Computed values

1. Hf3ZrN4 (Cmmm), -1% biaxial strain in the (001) plane: DFT-PBE distance from nitrogen to the furthest atom in its first coordination sphere 2.305 Å, strain component in the direction normal to (001) 0.714 %
2. TaW3C2N2 (Pmm2), -1% equibiaxial strain in (001): DFT-PBEsol distance from nitrogen to the furthest atom in its first coordination sphere 2.215 Å, strain component in the direction normal to (001) 0.566 %
3. GeSi5N8 (Pm), -1.6% equibiaxial strain in (001): DFT-PBE distance from nitrogen to the furthest atom in its first coordination sphere 1.836 Å
4. ZrRu2Nb2N5 (Imm2): DFT-PBE distance from nitrogen to the furthest atom in its first coordination sphere 2.316 Å
5. sinoite (disilicon dinitride oxide): DFT-PBEsol distance from nitrogen to the furthest atom in its first coordination sphere 1.734 Å
6. SnGeSiN4 (Cm), +1% equibiaxial strain in (001): DFT-PBEsol distance from nitrogen to the furthest atom in its first coordination sphere 2.146 Å, strain component in the direction normal to (001) -0.372 %
7. Sc4InGaN6 (C2/m), -1.5% equibiaxial strain in (001): DFT-PBE distance from nitrogen to the furthest atom in its first coordination sphere 2.342 Å, strain component in the direction normal to (001) 1.403 %
8. Al5NP4 (Imm2), ε_[010] = -0.8%, uniaxial: DFT-PBE distance from nitrogen to the furthest atom in its first coordination sphere 2.117 Å, ⟨ε⊥⟩ 0.227 %
9. NbMoN2 (Pmm2), -1.2% biaxial strain in the (001) plane: DFT-PBEsol distance from nitrogen to the furthest atom in its first coordination sphere 2.187 Å, strain component in the direction normal to (001) 0.735 %
10. HfZrVN3 (Imm2), -1% equibiaxial strain in (001): DFT-PBEsol distance from nitrogen to the furthest atom in its first coordination sphere 2.285 Å, strain component in the direction normal to (001) 0.810 %